RhCo4 (#87) by RPBE → net spin moment 1.5 Bohr magnetons per atom
CSi3 (P3m1), Al substituting for C (site 1 of 2), 1 in 8 by DFT (PBE) → density of states within about 0.4 eV of the Fermi energy 0.137 states/eV per atom
ordered In0.5Al1.5O3 (#146) by DFT (PBE) → ΔE_f -2.6 eV per atom
wurtzite indium(III) nitride (#186), carbon dopant on a nitrogen site, site fraction 1/18 by DFT (PBE) → lattice constant a 3.583 Å, cell length c 5.817 Å, ⟨d⟩ from the doped site to its 4 NNs 2.190 Å, relative change in volume per atom 0.472 %
chalcopyrite copper indium sulfide by r2SCAN meta-GGA → calculated VBM–CBM gap 0.3 eV [expt.: band gap 1.5 eV (tetragonal, direct)]
ordered AlP0.5Sb0.5 (#115), neutral antisite aluminum on the antimony sublattice, simulation box of 32 atoms by DFT (PBEsol) → mean radial displacement of the defect's first coordination shell (positive outward) -0.050 Å, maximum host-atom displacement 0.195 Å
GaSn (P63/mmc) by DFT (PBE) → volume per atom 25 Å3/atom
ordered Si0.125Ge0.875 (#215), carbon dopant on a germanium site (next to 4 Ge), site fraction 1/56 by r²SCAN0 → calculated largest energy gap near the Fermi level 1.241 eV, calculated occupied-unoccupied gap 1.241 eV